First-principles data

Ni3Fe (P63/mmc, no. 194), (0001) surface, film 6.0 angstroms in thickness
functional: DFT-r2SCAN
magnetization M: 1.33 μ_B/atom

Ba3FeRuZnO9 (P3m1)
functional: vdW-DF2
remark: not the ground state
magnetization M: 0.37 μ_B/atom

GdTlTe2 (R-3m)
functional: DFT-HSE06
magnetization M: 1.75 μ_B/atom

Ir3Co (I4/mmm, no. 139), (100) surface, film 5.6 angstroms in thickness
functional: DFT-r2SCAN
magnetization M: 0.76 μ_B/atom

Mn2Ge (P63/mmc, no. 194), (10-10) surface, film 3.6 angstroms in thickness
functional: HISS
magnetization M: 2.74 μ_B/atom

Nb4Mn6SiGe (P-3m1)
functional: PBEsol+SOC
magnetization M: 0.50 μ_B/atom

Mn3Fe2Co2 (R3m), (11-20) surface, 4.8 Å film
functional: DFT-r2SCAN
magnetization M: 2.80 μ_B/atom

CuCoCl3I (P1)
functional: HSE12
magnetization M: 0.67 μ_B/atom

PdNi2 (P-3m1), (10-10) surface, 6.7 Å film
functional: DFT-HSE06
magnetization M: 0.78 μ_B/atom

Fe5Sn (C2/m, no. 12), (100) surface, film 14.3 angstroms in thickness
functional: DFT-PBEsol
magnetization M: 1.96 μ_B/atom

VTe4 (P4/nbm, no. 125)
functional: TM
magnetization M: 0.24 μ_B/atom

FeCoSi (Pnma), (010) surface, 5.6 Å film
functional: DFT-r2SCAN
magnetization M: 1.21 μ_B/atom

IrCo, (010) film, about 8 Å thick ({0001} on the underlying hexagonal axes)
functional: WC
magnetization M: 0.71 μ_B/atom

CoO8Cl2 (R-3, no. 148), freestanding sheet, 1-layer slab
functional: r2SCAN+rVV10
magnetization M: 0.27 μ_B/atom

CrCdO6I (P312, no. 149)
functional: r2SCAN+rVV10
remark: not the ground state
magnetization M: 0.33 μ_B/atom

CoPt2Ni4 (R3m, no. 160), (11-20) surface, film 3.9 angstroms in thickness
functional: r2SCAN+rVV10
magnetization M: 0.95 μ_B/atom

Co3Ni5 (P2/m, no. 10)
functional: DFT-PBEsol
magnetization M: 1.02 μ_B/atom

Ta2TiFe3As3 (Amm2, no. 38)
functional: MGGAC
magnetization M: 0.62 μ_B/atom

CoMnS3 (P21/m), (100) surface, 22.6 Å film
functional: DFT-PBEsol
magnetization M: 0.48 μ_B/atom

RhCo8 (I4/mmm, no. 139), (100) surface, film 7.5 angstroms in thickness
functional: DFT-HSE06
magnetization M: 1.80 μ_B/atom

MgNi3 (P63/mmc, no. 194), (0001) surface, film 4.1 angstroms in thickness
functional: DFT-HSE06
remark: doubtful
magnetization M: 0.62 μ_B/atom

MnRhNiGa (F-43m, no. 216), (110) surface, film 6.2 angstroms in thickness
functional: DFT-r2SCAN
magnetization M: 1.19 μ_B/atom

RhCo2Pt, (100) thin film, thickness of about 7 Å, with substitution of the outermost Co by Al
functional: DFT-HSE06
magnetization M: 0.75 μ_B/atom

neptunium dioxide (Fm-3m, no. 225)
functional: PBEsol+U
magnetization M: 1.00 μ_B/atom

Ca2CrNbO6 (P21/c), (010) surface, 8.2 Å film
functional: DFT-r2SCAN
remark: not the ground state
magnetization M: 0.30 μ_B/atom

KTlInTiCl6 (R3)
functional: rev-vdW-DF2+SOC
magnetization M: 0.10 μ_B/atom

Ti2Co, (001) thin film, roughly 10 Å in thickness, a {100} face of the cubic parent, outermost titanium substituted with vanadium
functional: HSE12s
magnetization M: 0.85 μ_B/atom

half-Heusler ErAuSn (F-43m)
functional: v2-sregTM
magnetization M: 0.95 μ_B/atom

Cr2InCl6 (P-31m, no. 162)
functional: DFT-PBEsol
magnetization M: 0.78 μ_B/atom

Ti4In, (010) thin film, ~8 Å thick ({001} of the parent tetragonal lattice), outermost In replaced by Tl
functional: WC
magnetization M: 0.33 μ_B/atom

CaIrO4 (P21/c, no. 14), (010) surface, film 7.7 angstroms in thickness
functional: DFT-r2SCAN
magnetization M: 0.17 μ_B/atom

MnW2B4 (Immm)
functional: DFT-r2SCAN
magnetization M: 0.43 μ_B/atom